{"formula": "TiMoN2", "sg": "P63/mmc", "case": "+1% biaxial strain in the (0001) plane", "xc": "DFT (LDA)", "length of lattice vector a [Å]": 2.846, "c-axis lattice parameter [Å]": 10.94, "ρ_calc [g/cm³]": 7.439, "average nearest-neighbor distance ⟨dNN⟩ [Å]": 2.133, "minimum first-shell coordination distance d_min of Ti [Å]": 2.147, "longest Ti bond length in the first coordination shell [Å]": 2.147}
{"formula": "LaBiAl2O6", "sg": "I-42m", "case": "+0.75% biaxial strain in the (001) plane", "xc": "DFT-PBE", "length of lattice vector a [Å]": 5.411, "c-axis lattice parameter [Å]": 7.635, "ρ_calc [g/cm³]": 7.397, "average nearest-neighbor distance ⟨dNN⟩ [Å]": 2.038, "minimum first-shell coordination distance d_min of Bi [Å]": 2.475, "longest Bi bond length in the first coordination shell [Å]": 2.945}
{"formula": "HfZrTiN3", "sg": "P3m1", "xc": "DFT-PBEsol", "length of lattice vector a [Å]": 3.140, "c-axis lattice parameter [Å]": 7.638, "ρ_calc [g/cm³]": 9.159, "average nearest-neighbor distance ⟨dNN⟩ [Å]": 2.194}
{"formula": "ordered Hf₀.₅Ti₀.₅Si₂", "sg": "Amm2", "case": "ε_biax = -2.4% in the (010) plane", "xc": "DFT-PBE", "length of lattice vector a [Å]": 3.530, "b [Å]": 3.677, "c-axis lattice parameter [Å]": 13.79, "ρ_calc [g/cm³]": 6.285, "average nearest-neighbor distance ⟨dNN⟩ [Å]": 2.521, "minimum first-shell coordination distance d_min of Hf [Å]": 2.655}
{"formula": "GaAl₂BN₄", "sg": "Pm", "xc": "DFT-PBE", "length of lattice vector a [Å]": 4.276, "b [Å]": 3.000, "c-axis lattice parameter [Å]": 6.011, "ρ_calc [g/cm³]": 4.103, "average nearest-neighbor distance ⟨dNN⟩ [Å]": 1.753}
{"formula": "Ta₂CN", "sg": "P6̄m2", "case": "-1.2% strain applied along the [0001] axis", "xc": "DFT-PBE", "length of lattice vector a [Å]": 3.010, "c-axis lattice parameter [Å]": 5.693, "ρ_calc [g/cm³]": 14.42, "average nearest-neighbor distance ⟨dNN⟩ [Å]": 2.241, "minimum first-shell coordination distance d_min of C [Å]": 2.235, "longest C bond length in the first coordination shell [Å]": 2.235}
{"formula": "BaSrZr2O6", "sg": "Imm2", "case": "at 20 GPa", "xc": "DFT-r2SCAN", "length of lattice vector a [Å]": 5.674, "ρ_calc [g/cm³]": 6.429, "average nearest-neighbor distance ⟨dNN⟩ [Å]": 2.126, "mean distance between the zirconium site and the 6 closest atoms [Å]": 2.043}
{"formula": "ordered Mg₀.₅Cd₀.₅Se₀.₇₅Te₀.₂₅", "sg": "Cm", "xc": "DFT-PBE", "length of lattice vector a [Å]": 14.59, "b [Å]": 4.408, "c-axis lattice parameter [Å]": 7.583, "ρ_calc [g/cm³]": 4.417, "average nearest-neighbor distance ⟨dNN⟩ [Å]": 2.648, "lattice parameter β (conventional cell) [°]": 100.3}
{"formula": "ordered In₀.₅Ga₀.₅P₀.₅As₀.₅", "sg": "P3m1", "case": "ε_biax = +1% in the (0001) plane", "xc": "DFT-PBE", "length of lattice vector a [Å]": 4.166, "c-axis lattice parameter [Å]": 13.59, "ρ_calc [g/cm³]": 4.723, "average nearest-neighbor distance ⟨dNN⟩ [Å]": 2.506, "minimum first-shell coordination distance d_min of In [Å]": 2.566, "longest In bond length in the first coordination shell [Å]": 2.680}
{"formula": "Cr₇Zn₆Ge₂", "sg": "Fd3̄m", "xc": "DFT-PBE", "length of lattice vector a [Å]": 12.11}
{"formula": "Pt4SSe4Te3", "sg": "Cm", "case": "+1.2% biaxial strain in the (001) plane", "xc": "r²SCAN+D3(BJ)", "length of lattice vector a [Å]": 22.27, "b [Å]": 3.876, "c-axis lattice parameter [Å]": 6.563, "ρ_calc [g/cm³]": 9.248, "average nearest-neighbor distance ⟨dNN⟩ [Å]": 2.539, "minimum first-shell coordination distance d_min of Pt [Å]": 2.440}
{"formula": "ordered Ga₀.₅Al₀.₅Sb", "sg": "P3m1", "case": "ε_biax = +1% in the (112̄0) plane", "xc": "DFT-PBEsol", "length of lattice vector a [Å]": 4.355, "c-axis lattice parameter [Å]": 7.203, "ρ_calc [g/cm³]": 4.814, "average nearest-neighbor distance ⟨dNN⟩ [Å]": 2.663, "minimum first-shell coordination distance d_min of Ga [Å]": 2.660, "longest Ga bond length in the first coordination shell [Å]": 2.675}
{"formula": "tungsten digermanide", "sg": "I4/mmm", "xc": "DFT-PBEsol", "length of lattice vector a [Å]": 3.306, "c-axis lattice parameter [Å]": 8.195, "ρ_calc [g/cm³]": 12.20, "average nearest-neighbor distance ⟨dNN⟩ [Å]": 2.677, "minimum first-shell coordination distance d_min of W [Å]": 2.692, "longest W bond length in the first coordination shell [Å]": 2.763, "measured": "a = 3.32, c = 8.192 Å (β, C11b MoSi2-type, high-pressure synthesised phase), density = 12.1 g/cm³ (MoSi2 type, X-ray density, Ge-rich limit of homogeneity range, X-ray powder diffraction)"}
{"formula": "ZrO2", "sg": "P42/nmc", "case": "+3% uniaxial strain along [110]", "xc": "DFT-PBEsol", "length of lattice vector a [Å]": 3.628, "c-axis lattice parameter [Å]": 5.159, "ρ_calc [g/cm³]": 6.030, "average nearest-neighbor distance ⟨dNN⟩ [Å]": 2.086, "minimum first-shell coordination distance d_min of Zr [Å]": 2.086, "longest Zr bond length in the first coordination shell [Å]": 2.086, "measured": "unstrained ZrO2 (tetragonal, P42/nmc): a = 5.11 Å (face-centred fluorite-type cell), density = 6.1 g/cm³ (high-temperature form)"}
{"formula": "ZrMo₂ReS₈", "sg": "P3m1", "xc": "PBE+D3(BJ)", "length of lattice vector a [Å]": 3.262, "c-axis lattice parameter [Å]": 23.76, "ρ_calc [g/cm³]": 5.503, "average nearest-neighbor distance ⟨dNN⟩ [Å]": 2.435}
{"formula": "Ga2CO", "sg": "P3m1", "xc": "DFT-PBE", "length of lattice vector a [Å]": 3.336, "c-axis lattice parameter [Å]": 5.310, "ρ_calc [g/cm³]": 5.432, "average nearest-neighbor distance ⟨dNN⟩ [Å]": 1.990}